We ran DD-r2SCANH on C14H4S12 (space group P-1) and found that its calculated lowest direct band-gap energy E_dir is 2.985 eV.
We ran PBEsol+DMFT on intermetallic PdCo6 (space group C2/m) and found that its largest persistent d-electron local moment in the paramagnet is 1.148 μB, its maximum instantaneous local moment of a d shell is 1.734 μB and its mass enhancement factor is 2.816.